DFT results

Calculations on the reaction SiH4(g) → SiH3* + H* (dissociative adsorption) at neighbouring atoms of two dimers in one row (bare Si and bare Si) on bare Si(001)-2×1 surface (2.36 nm² cell) with transition-state theory on HSE06-D3(BJ)//r2SCAN+rVV10 (remark: r2SCAN+rVV10 missed its lab check on barriers; a state with two lone dangling bonds may have a lower, spin-polarized form) yield a lg(k/s⁻¹), adsorbed state → TS, at 800 °C of 10.2 and a lg(k/s⁻¹), adsorbed state → TS, at 1000 °C of 10.6.
Calculations on the etch step (*O)3SiCl + HF(g) + HF(g) → (*O)3SiF + HCl(g) + HF(g) (HF replacing Cl, with a second HF as the proton's relay) on Cl-terminated α-cristobalite SiO2(101) (4.9 Cl nm⁻²) (1.63 nm² cell) with transition-state theory on rev-vdW-DF2//r2SCAN+rVV10 (remark: r2SCAN+rVV10 missed its lab check on barriers) yield a log₁₀[k(25 °C)/s⁻¹] for reaction from the adsorbed complex of -4.9, a log₁₀[k(250 °C)/s⁻¹] for reaction from the adsorbed complex of 1.8 and a log₁₀[k(600 °C)/s⁻¹] for reaction from the adsorbed complex of 5.4.
With transition-state theory on rev-vdW-DF2//r2SCAN+rVV10, we obtain for the reaction O-AlMe2* + O3 → O-AlMe(CH2-OOOH)* (oxidant's insertion; following O-H* + AlMe3 → O-AlMe2* + CH4; the grafted Al is bonded to one O and one OH of the surface) on (0001)-oriented α-Al2O3 with a hydroxylated surface, 15.3 bridge-bonded OH per nm² (1.37 nm² cell) (remark: not checked against measurements; a higher saddle may lie on the way; an electron probably moves on adsorption; its electronic state is in doubt; one determinant describes ozone poorly; the surface has already gained unpaired spins) a lg(k/s⁻¹), adsorbed state → TS, at 100 °C of 1.1, a lg(k/s⁻¹), adsorbed state → TS, at 200 °C of 3.5, a lg(k/s⁻¹), adsorbed state → TS, at 300 °C of 5.1 and a lg(k/s⁻¹), adsorbed state → TS, at 400 °C of 6.2.
Calculations on the reaction H* + H* → H2(g) (recombinative desorption) at two top atoms that surface each other across a trough (Ge-H and Ge-H) on H-passivated Si(110) (1.25 nm² cell) with transition-state theory on HSE06-D3(BJ)//r2SCAN+rVV10 (remark: r2SCAN+rVV10 missed its lab check on barriers) yield a log10 k (k in s⁻¹) at 400 °C of 0.8, a log10 k (k in s⁻¹) at 600 °C of 4.0, a log10 k (k in s⁻¹) at 800 °C of 6.0 and a log10 k (k in s⁻¹) at 1000 °C of 7.4.
With transition-state theory on rev-vdW-DF2//r2SCAN+rVV10, we obtain for the etch step *HfCl3 + *O + HF(g) + HF(g) → *HfCl3-F + *O-H + HF(g) (HF splitting its H-F bond over HfCl3 and O, with a second HF as the proton's relay) on chlorinated monoclinic HfO2 (-111) slab, with terminal Cl at 2.3 per nm² and bridging Cl at 6.9 per nm² (1.31 nm² cell) (remark: not checked against measurements; includes the strain of a crowded layer) a log10 of the rate coefficient in s⁻¹ for crossing the activation barrier from the adsorbed state, 25 °C of -5.5, a log10 of the rate coefficient in s⁻¹ for crossing the activation barrier from the adsorbed state, 250 °C of 1.3 and a log10 of the rate coefficient in s⁻¹ for crossing the activation barrier from the adsorbed state, 600 °C of 4.9.
Calculations on the reaction O-H* + (O)2Zr(C5H5)(NMe2)* → (O)3Zr(C5H5)* + HNMe2 (later ligand exchange; following O-H* + ZrCp(NMe2)3 → O-Zr(C5H5)(NMe2)2* + HNMe2 and then O-H* + O-Zr(C5H5)(NMe2)2* → (O)2Zr(C5H5)(NMe2)* + HNMe2; the grafted Zr is bonded to three O of the surface) on hydroxylated monoclinic ZrO2(-111), with 4.5 bridging OH per nm² (1.33 nm² cell) with transition-state theory on HSE06-D3(BJ)//r2SCAN+rVV10 (remark: r2SCAN+rVV10 missed its lab check on barriers; the products lie above the transition state) yield a log10 k (k in s⁻¹) at 100 °C of -0.9, a log10 k (k in s⁻¹) at 200 °C of 2.0, a log10 k (k in s⁻¹) at 300 °C of 3.9 and a log10 k (k in s⁻¹) at 400 °C of 5.2.
Calculations on the reaction SiH2Cl2(g) → SiH2Cl* + Cl* (dissociative adsorption) at the two atoms of one dimer (bare Si and bare Si) on pseudomorphic Si0.75Ge0.25(001)-2×1 on the Si lattice (−1.0% strain), with co-adsorbed H on sites surrounding the reaction site (2.36 nm² cell) with transition-state theory on ωB97M-V//r2SCAN+rVV10 (remark: r2SCAN+rVV10 missed its lab check on barriers; one random arrangement of the alloy) yield a lg(k/s⁻¹), adsorbed state → TS, at 800 °C of 11.2 and a lg(k/s⁻¹), adsorbed state → TS, at 1000 °C of 11.3.
With transition-state theory on rev-vdW-DF2//r2SCAN+rVV10, we obtain for the reaction BH3(g) → BH2* + H* (dissociative adsorption) at the two atoms of one dimer (bare Ge and bare Ge) on otherwise H-covered Ge(001)-2×1 (2.56 nm² cell) (remark: r2SCAN+rVV10 missed its lab check on barriers) a lg(k/s⁻¹), adsorbed state → TS, at 300 °C of 12.1.